Simulation summary

1. gas-phase reaction Fe(C2Me2)(CO)4 → Fe(CO)4 + butyne, C2Me2: 2-butyne, butyne: 2-butyne: ωB97M-V//PBE0-D3(BJ) (remark: this method missed its lab check; unsure, as CCSD(T) disagrees; a ground state's spin is unsure) bond dissociation enthalpy at 298 K 99.6 kJ/mol, Gibbs energy of reaction at 298 K and 1 bar 42 kJ/mol, Gibbs energy of reaction at 500 K and 1 bar 2 kJ/mol, Gibbs energy of reaction at 700 K and 1 bar -38 kJ/mol
2. gas-phase reaction Sn(NMe2)3(OiPr) → Sn(NMe2)2(OiPr) + NMe2: ωB97M(2)//PBE0-D3(BJ) (remark: not checked against measurements) bond dissociation enthalpy at 298 K 246.8 kJ/mol